Simulation summary

Au<sub>3</sub>RhSr<sub>2</sub>Ge<sub>4</sub> in P-4m2 by DFT (r2SCAN) -> unscreened plasma energy of free electrons 4.89 eV, least unscreened plasma energy over polarisations 2.92 eV, lowest plasmon 13.19 eV, plasmonic quality −ε1/ε2 at 633 nm 0.67, sunlight absorbed by an opaque piece 37 %, daylight through a 10 nm film 42 %
Ni<sub>6</sub>CaSb<sub>4</sub> in P-6m2 by DFT (r2SCAN) -> unscreened plasma energy of free electrons 3.70 eV, least unscreened plasma energy over polarisations 3.43 eV, lowest plasmon 16.36 eV, sunlight absorbed by an opaque piece 45 %, daylight through a 10 nm film 33 %, width of hyperbolic range 0.00 eV
In3Se in Imm2 by r2SCAN+rVV10 -> unscreened plasma energy of free electrons 5.50 eV, least unscreened plasma energy over polarisations 4.20 eV, lowest plasmon 12.31 eV, sunlight absorbed by an opaque piece 38 %, daylight through a 10 nm film 19 %, width of hyperbolic range 0.00 eV
Zn<sub>3</sub>CuSr<sub>2</sub>Ge<sub>4</sub> in P-4m2 by DFT (r2SCAN) -> unscreened plasma energy of free electrons 4.20 eV, least unscreened plasma energy over polarisations 3.07 eV, lowest plasmon 13.74 eV, sunlight absorbed by an opaque piece 42 %, daylight through a 10 nm film 29 %, width of hyperbolic range 0.44 eV
Zr<sub>4</sub>Hf<sub>3</sub> in P6<sub>3</sub>/m by DFT (r2SCAN) -> unscreened plasma energy of free electrons 3.64 eV, least unscreened plasma energy over polarisations 3.43 eV, lowest plasmon 9.60 eV, plasmonic quality −ε1/ε2 at 633 nm 0.04, sunlight absorbed by an opaque piece 39 %, daylight through a 10 nm film 16 %
Rh<sub>10</sub>BP<sub>4</sub> in R-3m by DFT (r2SCAN) -> unscreened plasma energy of free electrons 5.52 eV, least unscreened plasma energy over polarisations 4.56 eV, lowest plasmon 22.15 eV, plasmonic quality −ε1/ε2 at 633 nm 0.23, sunlight absorbed by an opaque piece 36 %, daylight through a 10 nm film 31 %
Al<sub>6</sub>Cu<sub>3</sub>Ni in P3m1 by DFT (r2SCAN) -> unscreened plasma energy of free electrons 5.54 eV, least unscreened plasma energy over polarisations 4.61 eV, lowest plasmon 16.42 eV, sunlight absorbed by an opaque piece 42 %, daylight through a 10 nm film 17 %, width of hyperbolic range 0.00 eV
In<sub>2</sub>Nb<sub>3</sub>ScC<sub>2</sub> in P3m1 by DFT (r2SCAN) -> unscreened plasma energy of free electrons 2.14 eV, least unscreened plasma energy over polarisations 0.98 eV, lowest plasmon 16.29 eV, sunlight absorbed by an opaque piece 46 %, daylight through a 10 nm film 22 %, width of hyperbolic range 0.00 eV
CaLaNi2In4 in Amm2 by DFT (r2SCAN) -> unscreened plasma energy of free electrons 3.43 eV, least unscreened plasma energy over polarisations 3.36 eV, lowest plasmon 12.09 eV, sunlight absorbed by an opaque piece 43 %, daylight through a 10 nm film 23 %, width of hyperbolic range 0.00 eV
Al<sub>3</sub>AgPd<sub>2</sub> in P4/mmm by DFT (r2SCAN) -> unscreened plasma energy of free electrons 7.53 eV, least unscreened plasma energy over polarisations 7.17 eV, lowest plasmon 16.80 eV, plasmonic quality −ε1/ε2 at 633 nm 0.03, sunlight absorbed by an opaque piece 31 %, daylight through a 10 nm film 31 %
Pt<sub>9</sub>Y<sub>2</sub>Ca in R-3m by DFT (r2SCAN) -> unscreened plasma energy of free electrons 3.68 eV, least unscreened plasma energy over polarisations 2.87 eV, plasmonic quality −ε1/ε2 at 633 nm 0.30, sunlight absorbed by an opaque piece 37 %, daylight through a 10 nm film 22 %, width of hyperbolic range 0.00 eV
Ru<sub>5</sub>MgY<sub>2</sub>Si<sub>2</sub> in P4/mbm by DFT (r2SCAN) -> unscreened plasma energy of free electrons 3.30 eV, least unscreened plasma energy over polarisations 2.55 eV, lowest plasmon 18.33 eV, sunlight absorbed by an opaque piece 47 %, daylight through a 10 nm film 30 %, width of hyperbolic range 0.00 eV
Pd<sub>8</sub>AsTe<sub>2</sub> in C2/m by DFT (r2SCAN) -> unscreened plasma energy of free electrons 3.78 eV, least unscreened plasma energy over polarisations 2.64 eV, lowest plasmon 12.82 eV, plasmonic quality −ε1/ε2 at 633 nm 0.12, sunlight absorbed by an opaque piece 43 %, daylight through a 10 nm film 30 %
Ba2Sr3Al5Sn in P-6m2 by DFT (r2SCAN) -> unscreened plasma energy of free electrons 2.14 eV, least unscreened plasma energy over polarisations 1.60 eV, lowest plasmon 10.54 eV, sunlight absorbed by an opaque piece 47 %, daylight through a 10 nm film 26 %, width of hyperbolic range 0.00 eV
AlGa<sub>3</sub>IrSr in Pmma by DFT (r2SCAN) -> unscreened plasma energy of free electrons 3.88 eV, least unscreened plasma energy over polarisations 3.20 eV, lowest plasmon 14.22 eV, sunlight absorbed by an opaque piece 47 %, daylight through a 10 nm film 19 %, width of hyperbolic range 0.00 eV
Mo<sub>2</sub>Nb<sub>3</sub> in I4/mmm by DFT (r2SCAN) -> unscreened plasma energy of free electrons 7.44 eV, least unscreened plasma energy over polarisations 6.61 eV, lowest plasmon 11.03 eV, plasmonic quality −ε1/ε2 at 633 nm 0.12, sunlight absorbed by an opaque piece 32 %, daylight through a 10 nm film 16 %